{"formula": "trigonal CdHgZnSe3", "sg": "P3m1", "xc": "PBE+D3(BJ)", "E_f [eV atom⁻¹]": -0.4}
{"formula": "hexagonal WMoS4", "sg": "P-6m2", "case": "biaxial ε∥ = +1.5%, (0001) plane", "xc": "optB88-vdW", "CBM effective mass [m_0]": 0.67}
{"formula": "monoclinic IrRu7Ge2Si6", "sg": "Pm", "xc": "DFT (PBE)", "volume per atom [A^3/atom]": 14}
{"formula": "rhombohedral Sr3EuSi8", "sg": "R32", "xc": "hybrid DFT (HSE06)", "magnetic moment [μ_B/atom]": 0.6}
{"formula": "tetragonal YMoSi", "sg": "P4/nmm", "xc": "DFT (r2SCAN)", "electronic DOS in a window of about ±0.2 eV centered on the Fermi energy [states/eV per atom]": 0.756}
{"formula": "cubic Li2LaIn", "sg": "Fm-3m", "xc": "DFT (PBEsol)", "electronic DOS in a window of about ±0.2 eV centered on the Fermi energy [states/eV per atom]": 0.291, "Fermi velocity averaged over the Fermi surface [10⁵ m/s]": 3.702}
{"formula": "tetragonal AlNbO4", "sg": "P-4m2", "case": "at 20 GPa", "xc": "DFT (PBEsol)", "volume per atom [A^3/atom]": 9}
{"formula": "Sr2ZrTiO6", "sg": "I4/m", "xc": "DFT (PBE)", "volume per atom [A^3/atom]": 13}
{"formula": "tetragonal LaFeAl2O6", "sg": "P4/mmm", "xc": "DFT (PBE)", "crystal density [g/cc]": 5.497, "average distance from each atom to its closest neighbor [Å]": 2.002, "unit-cell edge length a [Å]": 3.742, "c [Å]": 7.437, "average distance from the Fe site to its 12 nearest neighbors [Å]": 2.612}
{"formula": "tetragonal Sr2FePtO6", "sg": "P4/mmm", "xc": "DFT (PBE)", "calculated bandgap energy [eV]": 0.0}
{"formula": "SnPtS4", "case": "ultrathin sheet", "xc": "DFT (PBE)", "lowest zone-center optical phonon frequency (negative if imaginary) [cm-1]": 99.91}
{"formula": "tetragonal HfZrNbGeO8", "sg": "I-4", "xc": "DFT (PBE)", "remark": "doubtful", "electronic DOS in a window of about ±0.4 eV centered on the Fermi energy [states/eV per atom]": 0.311}